Simulation summary

We ran HSE on CoInAlSe4 in #82 and found that its formation energy from the elements is -0.8 eV per atom. When YSiGe in P63/mmc is calculated with LDA (remark: doubtful: it includes the strain energy of another functional's geometry), the formation energy from the elements is -0.5 eV per atom.